First-principles data

- InVTi2 (P4/mmm): PBEsol+DMFT at 600 K with a fixed double counting, paramagnetic paramagnet's gap by DMFT 0.0 eV, mass enhancement by DMFT 1.37, electronic heat capacity coefficient γ by DMFT, per formula unit 14.7 mJ/(mol K²), largest instantaneous local moment along one axis by DMFT 1.97 μB, paramagnet's largest lasting local moment along one axis by DMFT 0.61 μB